Computed values

bare (100) facet of MgO, reaction Mg* + 2 CF3COOH(g) → Mg vacancy holding 2 H + Mg(CF3COO)2(g) at a top Mg atom (originally bonded to 5 O), 1.41 nm² supercell / RPBE//r2SCAN+rVV10 (remark: r2SCAN+rVV10 missed its lab check on which materials etch) / overall reaction energy per atom removed 0.46 eV
oxidation of the Si–H bond in SiF3-H by peracetic acid in aqueous solution, reactants plus 3 explicit H2O, etchant conc. 1 M, multistep oxidative route / DLPNO-CCSD(T)/CBS//B3LYP-D4 plus ωB97M-V/SMD solvation (remark: this method missed its lab check; B3LYP-D4 and ωB97M-V disagree, so the saddle may be misplaced) / Gibbs energy barrier at 25 °C (largest rise from the reactants or any minimum reached first) 68.2 kJ/mol / log10 of the Eyring rate per bond in s⁻¹ (25 °C, 1 mol/L of etchant) 0.9
α-Ga2O3 (space group #167), interstitial Cr / HSE06 (remark: a lower state may be missing; this method missed its lab check on levels) / emission width at 300 K (hole capture at charge +2) 0.79 eV
fcc Ir / PBEsol / lattice constant a 3.830 Å; vs experimental value: a = 3.84 Å (fcc, 298 K)
wurtzite AlN:Zr with 6.25% cation-site substitution and 2.08% of cation sites vacant for charge compensation, (0001) film, equibiaxial strain 0%, one SQS realization, cell contents Al44Zr3N48 / LDA (remark: not checked against measurements) / longitudinal sound speed along c at open circuit 9.98 km/s
the transition state of the gas-phase oxygen transfer Co(CO)3 + N2O → CoO(CO)3 + N2, doublet path, step 2 of 2 / ωB97X-D3(BJ) (remark: spin-contaminated) / magnitude of the imaginary frequency 554 cm-1 / total Hirshfeld charge on the first reactant's atoms 0.32 e / net spin population on the first reactant's atoms 0.10
bare Al(111), Cl atom (bonded to Al, and to Al of the surface; one of 2 alike) of intact adsorbed AlCl3, coverage 0.91 per nm² / r2SCAN+rVV10 / bond length Cl-Al 2.24 Å / bond length Cl-Al (to the surface) 2.53 Å / height above the adsorbate-free surface's top heavy atom 2.7 Å
wurtzite GaN, Pt at the Ga position, charge 0, spin 3/2, about C3v symmetry, nucleus: Ga with 4 N at 1.93 to 1.95 Å, 3.21 Å from the atom with the most spin, mean of 6 alike / HSE06 (remark: the isotropic part lacks core polarization) / isotropic ⁶⁹Ga hyperfine coupling a -4.77 MHz / axial ⁶⁹Ga hyperfine coupling b (A∥ = a + 2b) -0.67 MHz
a-HfO2 (6.7 OH/nm²), reaction OH* + EtSH → SEt* + H2O (EtSH = ethanethiol), surface cell area 1.19 nm² / rev-vdW-DF2//r2SCAN+rVV10 (remark: r2SCAN+rVV10 missed its lab check on barriers; an approximate top, which may be no true saddle; one patch of a glass that a learned potential made) / activation barrier (from the adsorbed state) 0.39 eV / transition-state energy (relative to the separated reactants) -0.42 eV
isolated neutral O–Mo atom pair, most stable electronic state found, E = 0 for the dissociated atoms / scalar-relativistic LDA (remark: not checked against measurements) / interaction energy (0.45 Å apart) 916.4 eV / interaction energy (0.5 Å apart) 680.0 eV / interaction energy (0.6 Å apart) 381.1 eV / interaction energy (0.7 Å apart) 209.6 eV / interaction energy (0.8 Å apart) 114.0 eV / interaction energy (0.9 Å apart) 61.41 eV
α-cristobalite SiO2(101) surface with 4.9 single silanol groups per nm², C atom (in C16H36MgN4; bonded to H, N and 2 C; one of 4 alike) of reacted bis(N,N'-diisopropylacetamidinato)magnesium (turned into C16H36MgN4 (with H2 from the slab, on O)), adsorbate coverage of 0.61 per nm² / PBEsol ΔSCF on r2SCAN+rVV10 geometries (remark: not checked against measurements; other products may be lower) / core-level C 1s binding-energy shift (relative to C bonded to H, N and 2 C in gaseous Mg(iPr-amd)2) 0.96 eV
I elimination from adsorbed cyclo[CH(SiI)CHCHCHCH] to adsorbed cyclo[CH(Si)CHCHCHCH] plus adsorbed I on the Si-terminated NiSi2(111) surface / r2SCAN+rVV10//rev-vdW-DF2 (remark: not checked against measurements) / reaction energy (each species adsorbed separately) -0.06 eV
Si(100)-(2×1), with one H on each dimer atom, C atom (in C11H21O2; bonded to H and 2 C) of reacted 2,2,6,6-tetramethyl-3,5-heptanedione (enol) (turned into C11H21O2 (with H from the slab, on Si)), coverage 0.42 per nm² / PBEsol ΔSCF on r2SCAN+rVV10 geometries (remark: not checked against measurements; other products may be lower) / core-level C 1s binding-energy shift (relative to C bonded to H and 2 C in gaseous Hthd) -1.35 eV
NH2/NH3-terminated AlN(0001) (3:1 ratio, all topmost Al sites occupied), etch step *Al + *NH2 + HF(g) → *Al-F + NH3(g) (HF turning NH2 into NH3), cell area 1.00 nm² / r2SCAN+rVV10 (remark: not checked against measurements; a higher saddle may lie on the way; the polar slab has an unscreened field; the saddle covers only a later part of the step; the saddle covers only part of the step) / reverse barrier (from the adsorbed products) 1.23 eV
pyridine adsorbed on Ge(100)-(2×1), with one Cl on each dimer atom, coverage 0.78 per nm², intact / HSE06-D3//r2SCAN+rVV10 (remark: not checked against measurements; a bond of the surface opens) / adsorption energy (negative if bound) -0.53 eV
W single atom + 2 V_S2 (adjacent columns) in free-standing 1H-WS2 monolayer / r2SCAN+rVV10 (remark: this method missed its lab check) / binding energy (at its deepest site, against the free atom, positive if bound) 5.73 eV / energy relative to the free atom (at the transition state for passing through) -3.66 eV / energy relative to bulk W (at its deepest site) 2.63 eV / energy relative to bulk W (at the transition state for passing through) 4.70 eV / energy relative to an adatom on the pristine sheet (at its deepest site) -4.30 eV / energy relative to an adatom on the pristine sheet (at the transition state for passing through) -2.24 eV
gaseous SiEt, name: ethylsilicon / CCSD(T)//ωB97X-D3(BJ) (remark: not checked against measurements) / vertical ionization energy 7.02 eV / adiabatic ionization energy 6.82 eV / vertical electron affinity 0.82 eV / anion vertical detachment energy 0.95 eV
reaction Al(CH2CHCH2)(N(CH3)2)* → Al(N(CH3)2)* + CH2CHCH2* on Al/Ir-terminated IrAl(110) / RPBE//rev-vdW-DF2 (remark: this method puts whole depositions too far uphill) / reaction energy (each species adsorbed separately) -0.71 eV
wurtzite-structure AlN with 8.33% of its cation sites occupied by Nd, zero external stress, random alloy modelled by one Al44Nd4N48 SQS / r2SCAN+rVV10 / longitudinal sound speed along c at open circuit 9.76 km/s
gaseous Zn(NiPr2)⁺, triplet, cation of: (diisopropylamido)zinc / r2SCAN-D4//ωB97X-D3(BJ) (remark: the singlet is spin-contaminated, so the true gap may differ much; a ground state's spin is unsure; the ion is at best metastable) / electronic energy of the singlet relative to the triplet 0.08 eV
a-TiO2 (4.1 OH/nm²), reaction O-[C6H11]* + MoCl5 → O-MoCl4* + [C6H11]Cl at a full inhibitor layer of 3-hexyne (bound by hexyne + H* → C6H11*; 2.7 per nm²), surface cell area 1.46 nm² / optB88-vdW//r2SCAN+rVV10 (remark: not checked against measurements; one patch of a glass that a learned potential made; the separated products may be too high) / reaction energy (from the separated reactants to the separated products) -0.61 eV
I in place of one Si atom 0.4 Å below the Sc-terminated ScSi(010) surface, axes c < a < b, I relaxes off the site / RPBE on rescaled rev-vdW-DF2 geometries (remark: the same calculation in rev-vdW-DF2 missed its lab check on pure metals; run without spin, though it may be magnetic) / substitution energy (I taken from gaseous HI minus ½ H2, Si returned to solid Si) -1.13 eV / segregation energy (from the like site 5.4 Å deep, negative if this site is favored) -3.84 eV
LaCl + O channel of gas-phase LaOCl dissociation / CCSD(T)//ωB97X-D3(BJ) (remark: not checked against measurements; a ground state's spin is unsure) / bond dissociation energy at 0 K 7.71 eV
ZnO (zinc oxide) (space group #186), Be_Zn at the inversion domain boundary with the IDB* structure on the (10-10) plane, defect charge of 0 / r2SCAN / Bader charge of Be (on the site nearest the fault plane) 1.77 e / distance from Be to its nearest atom (on the site nearest the fault plane) 1.698 Å / Bader charge of Be (far from the fault) 1.77 e / distance from Be to its nearest atom (far from the fault) 1.698 Å / relaxation volume (far from the fault) -12.5 Å³
gaseous [MoI5]2 / PBE0-D3(BJ) (remark: a ground state's spin is unsure) / dipole moment 0.02 D / HOMO energy -6.96 eV / calculated HOMO-LUMO gap 1.71 eV / zero-point energy 18.5 kJ/mol / standard entropy at 298 K 764 J/(mol K) / harmonic wavenumber of the strongest infrared band 240 cm-1
outward diffusion of C at the Si-terminated TaSi2(10-12) surface, 1.0 C atoms/nm², from its most stable site up to 2.15 Å deep to that on the surface / rev-vdW-DF2 + harmonic transition-state theory (remark: not checked against measurements) / log10 of the rate constant in s⁻¹ (200 °C) 6.6 / log10 of the rate constant in s⁻¹ (300 °C) 7.7 / log10 of the rate constant in s⁻¹ (400 °C) 8.5
Ta2N (tantalum nitride) (space group #162), interstitial Sn / RPBE on r2SCAN geometries (remark: not checked against measurements) / solution energy (against bulk Sn) 8.90 eV
gas-phase reaction [W(OEt)5]2 → 2 W(OEt)5 / a collision-limit estimate on PBE0-D3(BJ) (remark: not checked against measurements; a ground state's spin is unsure) / log10 of an upper bound on the high-pressure rate constant in s⁻¹ (200 °C) 6.7 / log10 of an upper bound on the high-pressure rate constant in s⁻¹ (300 °C) 9.3 / log10 of an upper bound on the high-pressure rate constant in s⁻¹ (400 °C) 11.1
Ge-N cleavage by aqueous HF2⁻ etchant on surface-oxidized Ge nitride (surface cluster model Ge(OH)3-NHGe(OH)3), explicit solvation by 3 further H2O, 1 mol dm⁻³ etchant, by an associative mechanism / LC-ωPBE-D3(BJ)/SMD//B3LYP-D4 (remark: this method missed its lab check; in ωB97M-V/SMD it lies below a neighboring minimum, so is no barrier from that side) / Gibbs energy of the first transition state relative to the separated reactants (Ge-F forms, 25 °C) 26.8 kJ/mol
gas-phase ion-pair dissociation e⁻ + GeBr2I2 → GeBr2I⁺ + I⁻ + e⁻ / CCSD(T)//ωB97X-D3(BJ) (remark: not checked against measurements) / thermochemical threshold energy at 0 K 7.28 eV
hexagonal InN, interstitial Na, μi = μi(pure element) for every species / r2SCAN with HSE06 band edges (remark: an unsure finite-size correction; a lower state may be missing; not checked against measurements) / formation energy with Fermi level in mid gap 0.13 eV / most stable charge with Fermi level in mid gap 1 e
amorphous InGaZnO4 (cooled at 270 K/ps), O atom (bonded to 2 In, 1 Ga and 1 Zn at 1.98 to 2.20 Å), defect-free, quenched sample 1 / r2SCAN (remark: such values missed their lab check; a learned potential made the glass) / quadrupole coupling C_Q of ¹⁷O 2.69 MHz / field-gradient asymmetry η 0.46